First-principles data

At the one-shot HSE06 on r²SCAN+rVV10 orbitals and geometries level, a free-standing (112) slab of tetragonal (P42/nmc) HfO2 with 8 cation layers (indexed on a 3.6 × 3.6 × 5.2 Å cell, with 1 × (3 O replaced by 2 N) on each face per 36 Å² cell) (remark: this method missed its lab check; it may have no barrier to the lower form; only metastable; the k-mesh can miss a band edge) shows an ionisation energy from the bulk band edge (mean of both faces) of 7.03 eV. At the r²SCAN+rVV10 level, the band of the rock of CH3 bonded to Ga (mixed with the motion of the slab's own bonds; 4 modes per cell) at the reacting site after the step O-SiMe3* + GaMe3 → O-GaMe2* + SiMe4 (earlier: SiMe3(NMe2) binds at O-H and loses NMe2 as HNMe2) on α-cristobalite SiO2(101) with a single-silanol density of 4.9 nm⁻² (1.6 nm² cell) (remark: not checked against measurements; the product may have lower forms; less sure, as it couples to atoms that were held) shows an IIR per cell (E ⊥ surface) of 57 km/mol.